Computed values

trigonal NbSnS$_4$ (P3m1), neutral point defect $\mathrm{V_{Nb}}$, 24-atom supercell by PBE+D3(BJ) → near-Fermi-level density of states (DOS, window half-width ≈ 0.4 eV) 0.199 states/eV per atom
monoclinic ordered Hf$_{0.75}$Zr$_{0.25}$STe (Cm) by PBE → near-Fermi-level density of states (DOS, window half-width ≈ 0.4 eV) 0.204 states/eV per atom
tetragonal LiZrSiP (P4/nmm) by LDA → near-Fermi-level density of states (DOS, window half-width ≈ 0.4 eV) 0.180 states/eV per atom
orthorhombic ThOs$_2$B$_2$ (Fddd), point defect $\mathrm{La_{Th}}$, site fraction 1/6 by r2SCAN+D3(BJ)-ATM → near-Fermi-level density of states (DOS, window half-width ≈ 0.4 eV) 0.295 states/eV per atom
monoclinic Zr$_6$CN$_5$ (C2/m) by WC → near-Fermi-level density of states (DOS, window half-width ≈ 0.4 eV) 0.291 states/eV per atom
orthorhombic Mo$_3$VS$_2$Te$_6$ (Pmm2), point defect $\mathrm{Bi_{Te}}$ (next to 2 Mo and 1 V), Bi doping level: 16.7% by r2SCAN+rVV10 (remark: doubtful: the average over energy may be far from the value at the Fermi level itself, and can even change the other way) → near-Fermi-level density of states (DOS, window half-width ≈ 0.4 eV) 0.320 states/eV per atom
rhombohedral Al$_4$C (R-3m) by PBE+D3 → near-Fermi-level density of states (DOS, window half-width ≈ 0.4 eV) 0.202 states/eV per atom
orthorhombic TaWO$_4$ (Cmmm), point defect $\mathrm{Cl_{O}}$ (next to 1 Ta and 2 W), Cl doping level: 25% by PBE → near-Fermi-level density of states (DOS, window half-width ≈ 0.4 eV) 0.428 states/eV per atom
Ti7WC4 (R3m), neutral C interstitial, 24-atom cell by optB88-vdW → near-Fermi-level density of states (DOS, window half-width ≈ 0.4 eV) 0.520 states/eV per atom
Ta2VC3 (Immm) by PBE → near-Fermi-level density of states (DOS, window half-width ≈ 0.4 eV) 0.461 states/eV per atom, Drude ħω_p (rms average over x, y and z) 5.972 eV, product of resistivity and electron mean free path, averaged over directions 8.153 10⁻¹⁶ Ω m², mixing energy relative to TaC and VC in the Fm-3m structure 29.66 meV per atom
Ti8C5 (R-3m) by r2SCAN → near-Fermi-level density of states (DOS, window half-width ≈ 0.4 eV) 0.475 states/eV per atom
TiMoSe4 (P-6m2) by PBE+D3(BJ) → near-Fermi-level density of states (DOS, window half-width ≈ 0.4 eV) 0.299 states/eV per atom
Ti2CoNiSi8 (Cmmm), Sc substituting for Ti, 1 in 4 by r2SCAN → near-Fermi-level density of states (DOS, window half-width ≈ 0.4 eV) 0.338 states/eV per atom
monoclinic Nb$_3$As$_3$I$_2$Br (Cm) by LDA → near-Fermi-level density of states (DOS, window half-width ≈ 0.4 eV) 0.583 states/eV per atom
Ga3Al2InSb6 (Cm) by rev-vdW-DF2 (remark: doubtful: the cells may differ in a second way, such as a distortion that only some of them made, so their differences needn't come from the stated change) → near-Fermi-level density of states (DOS, window half-width ≈ 0.4 eV) 0.398 states/eV per atom
tetragonal TiHfCN (P4mm) by r2SCAN → near-Fermi-level density of states (DOS, window half-width ≈ 0.4 eV) 0.255 states/eV per atom
tetragonal Hf$_4$NiP (P4/mcc) by PBEsol → near-Fermi-level density of states (DOS, window half-width ≈ 0.4 eV) 0.814 states/eV per atom
WSnSe4 (P-6m2), Ta substituting for W, 1 in 4 by LDA → near-Fermi-level density of states (DOS, window half-width ≈ 0.4 eV) 0.365 states/eV per atom
beta-cobalt metal, point defect $\mathrm{Ni_{Co}}$, site fraction 1/27 by PBEsol → near-Fermi-level density of states (DOS, window half-width ≈ 0.4 eV) 1.117 states/eV per atom, spin polarization P close to the Fermi level -62.52 %, net spin magnetic moment per cell 43.19 Bohr magnetons, maximum atom-resolved spin moment 1.696 Bohr magnetons
trigonal HfZr$_2$N$_3$ (P-3m1) by r2SCAN+rVV10 → near-Fermi-level density of states (DOS, window half-width ≈ 0.4 eV) 0.253 states/eV per atom
monoclinic WMo$_2$ (C2/m), point defect $\mathrm{Pb_{Mo}}$ (next to 4 Mo and 4 W), site fraction 1/24 by PBEsol → near-Fermi-level density of states (DOS, window half-width ≈ 0.4 eV) 0.574 states/eV per atom
HfReS2Te2 (Imm2) by PBE → near-Fermi-level density of states (DOS, window half-width ≈ 0.4 eV) 0.469 states/eV per atom
Zr2CO (R-3m), neutral Zr vacancy, 28-atom cell by PBE → near-Fermi-level density of states (DOS, window half-width ≈ 0.4 eV) 0.267 states/eV per atom
YNi2Si2 (I4/mmm), Ag substituting for Ni, 1 in 10 by PBE → near-Fermi-level density of states (DOS, window half-width ≈ 0.4 eV) 0.564 states/eV per atom
TaNbCN (P3m1), H substituting for N, 25% H by LAK → near-Fermi-level density of states (DOS, window half-width ≈ 0.4 eV) 0.382 states/eV per atom
hexagonal MgRh$_6$As$_4$ (P-6m2), point defect $\mathrm{Fe_{Rh}}$ (4-fold site), site fraction 1/18 by PBE → near-Fermi-level density of states (DOS, window half-width ≈ 0.4 eV) 0.491 states/eV per atom
trigonal Ge$_3$Si$_2$C (P3m1) by PBEsol+D3(BJ) → near-Fermi-level density of states (DOS, window half-width ≈ 0.4 eV) 0.104 states/eV per atom
monoclinic Zr$_3$N$_2$ (C2/m) by r2SCAN → near-Fermi-level density of states (DOS, window half-width ≈ 0.4 eV) 0.436 states/eV per atom
rhombohedral Na$_2$Li$_4$InSb (R-3m), neutral point defect $\mathrm{V_{Na}}$, 32-atom supercell by PBE+D3 → near-Fermi-level density of states (DOS, window half-width ≈ 0.4 eV) 0.337 states/eV per atom
hP12-tungsten diboride (P6$_3$/mmc) by RPBE → near-Fermi-level density of states (DOS, window half-width ≈ 0.4 eV) 0.274 states/eV per atom
WN (P63mc) by PBEsol → near-Fermi-level density of states (DOS, window half-width ≈ 0.4 eV) 0.679 states/eV per atom
monoclinic W$_2$Mo$_5$ (C2/m), point defect $\mathrm{Ta_{Mo}}$ (site 3 of 3), site fraction 1/20 by WC → near-Fermi-level density of states (DOS, window half-width ≈ 0.4 eV) 0.566 states/eV per atom